[r²SCAN] V5Ga2B2C (R-3m, no. 166): net magnetization = 0.00 μB per atom
[HSE] LuMoO4 (P-1, no. 2): net magnetization = 0.00 μB per atom
[r²SCAN+rVV10] YSiSe3 (P21/c): net magnetization = 0.00 μB per atom
[HSEsol] In5As3Se3 (Pmm2, no. 25): net magnetization = 0.00 μB per atom